Computed values

fluorite-type CoSi2 in Fm-3m / DFT-PBE / density of states within about 0.4 eV of the Fermi level: 0.364 states/eV per atom
Pb-Sn compound Pb3Sn in C2/m / PW91 / density of states within about 0.4 eV of the Fermi level: 0.517 states/eV per atom
Au-Ga-Al compound Au4Ga7Al in Amm2, neutral Ga antisite on the Au site (next to 8 Ga), 24-atom supercell / DFT-PBEsol / density of states within about 0.4 eV of the Fermi level: 0.312 states/eV per atom
Zr2NbN3 (zirconium niobium nitride) in P-3m1 / DFT-PBEsol / density of states within about 0.4 eV of the Fermi level: 0.356 states/eV per atom